Calculated properties

| Crystal | Symmetry | Method | Wavelength of the reflectance dip [nm] | Reflectance R(λ_dip) [%] |
|---|---|---|---|---|
| AgMgYCa | #99 | DFT-r2SCAN | 510 | 44 |
| PdTl2Se2 | #55 | r²SCAN+rVV10 | 400 | 41 |
| Ga2Zn2Ce | #139 | DFT-r2SCAN | 690 | 55 |
| AlPtRhMg | #216 | DFT-r2SCAN | 430 | 37 |
| Sc2SrS3 | #164 | DFT-r2SCAN | 440 | 5 |
| Al4Zn3AgCa2 | #115 | DFT-r2SCAN | 420 | 52 |
| Bi3SnAu4Ba2 | #115 | r²SCAN+rVV10 | 440 | 48 |
| Mg4PdAg5 | C2/m | DFT-r2SCAN | 500 | 59 |
| Pd6TiTe | #123 | DFT-r2SCAN | 490 | 56 |
| Al5Ni4La2 | #69 | DFT-r2SCAN | 670 | 49 |
| Sc4AsSe4 | I4/m | DFT-r2SCAN | 420 | 27 |
| SrAg2BS4 | I-42m | DFT-r2SCAN | 660 | 10 |